Computed values

[scalar-relativistic MP2] an isolated pair of neutral S and Y atoms, lowest electronic state found, head-on collision, by centre-of-mass energy (remark: not checked against measurements): apsis of the collision at 1 eV = 1.724 Å, apsis of the collision at 3 eV = 1.670 Å, apsis of the collision at 10 eV = 1.536 Å, apsis of the collision at 30 eV = 1.323 Å, apsis of the collision at 100 eV = 1.044 Å, apsis of the collision at 300 eV = 0.783 Å
[GGA-PBEsol] rhenium at the coincidence-lattice interface between the (110) face of Mo and the (001) face of TiN, one solute atom per 0.84 nm², matched at 12:10 surface cells, rotated by 26.2°, TiN strained by -1.9% and -4.1% (remark: not checked against measurements; an idealized interface, with no sites tried inside the TiN): segregation energy at the most stable site, relative to a substitutional site in bulk Mo (negative = favorable segregation) = -0.24 eV
[r2SCAN+rVV10] isolated slab with 8 metal-atom layers built from bulk ferroelectric Pca21 HfO2 in the (011) orientation, polar axis c, at +1.5% biaxial strain, with 1 × (OH⁻ added on the positive face and H⁺ added on the negative face) per 38 Å² cell (remark: not checked against measurements; sensitive to the arrangement of H): vacuum level (VL) offset of the +P face with respect to the −P face = 1.56 eV, ionisation energy change ΔIE from the bare film (bulk band-edge reference, two-face average) = 0.48 eV
[transition-state theory on HSE06-D3(BJ)//r2SCAN+rVV10] wurtzite-structure (B4) CoO(0001) with 5.7 bridging OH per nm², standing in for the native oxide of cobalt, reaction Ru(EtCp)2 → C14H17Ru* + H* (by C-H scission, and then H2O leaves to the gas; Ru(EtCp)2 = bis(ethylcyclopentadienyl)ruthenium) at a full inhibitor layer of acetylacetone (enol) (bound by Hacac + OH* → C5H7O2* + H2O; 2.8 per nm²), less one molecule per cell,, 1.40 nm² cell, gas at 10 Pa (remark: not checked against measurements; an unconfirmed saddle; with estimated vibrations): Arrhenius activation energy of the reaction from the adsorbed state at 250 °C = 1.20 eV, log10(k/s⁻¹) from the adsorbed state at 250 °C = 1.3, log10(k_−1/s⁻¹) for the reverse step at 250 °C = 12.3, log10 of the reactive sticking probability at 250 °C = -12.1
[r2SCAN-D4/SMD//B3LYP-D4 with no outer waters and a literature proton hydration energy] aqueous-phase deprotonation step [Zn(C4H4O6)(H2O)5] → [Zn(C4H4O6)(OH)(H2O)3]⁻ + H2O + H⁺, ligand, in any protonation state: L-tartrate (remark: the same calculation in ωB97M-V/SMD missed its lab check; the method's mean absolute error on like measurements is 4.0 log units): dissociation constant (pKa, 25 °C) = 12.4
[r2SCAN+rVV10] bare Ru(0001), reaction Ta(NMe2)5 → Ta(NMe2)4* + NMe2* (Ta(NMe2)5 = pentakis(dimethylamido)tantalum), 1.01 nm² cell (remark: this method missed its lab check on barriers; crowded by its periodic images): Ea from the adsorbed state = 0.08 eV, transition-state energy referenced to the reactants at infinite separation = -2.32 eV
[transition-state theory on rev-vdW-DF2//r2SCAN+rVV10] OH-covered Cu2O(100) (5.6 bridging OH per nm²), a model for native Cu oxide, reaction O-H* + HfCl4 → O-HfCl3* + HCl at a full inhibitor layer of bis(dimethylamino)dimethylsilane (bound by SiMe2(NMe2)2 + H* → SiC4H12N* + C2H7N; 1.4 per nm²), 1.43 nm² cell, gas at 10 Pa (remark: not checked against measurements; with estimated vibrations): lg(r_net / s⁻¹) per site, competing pathways excluded, T = 150 °C = 0.7, lg(r_net / s⁻¹) per site, competing pathways excluded, T = 250 °C = 1.3, lg(r_net / s⁻¹) per site, competing pathways excluded, T = 350 °C = 1.0
[harmonic transition-state theory on optB88-vdW//rev-vdW-DF2] dissociation of BHOC(CF3)(CHC(CF3)(O))* into hfac* and BH* on the Cu(111) surface, hfac: hexafluoroacetylacetonate (remark: the same calculation in rev-vdW-DF2 missed its lab check on barriers): log10 k_fwd (s⁻¹) at 200 °C = 2.4, log10 k_fwd (s⁻¹) at 300 °C = 4.4, log10 k_fwd (s⁻¹) at 400 °C = 5.9, log10 of the reverse reaction rate per site in s⁻¹ at unit coverages and 300 °C = 10.1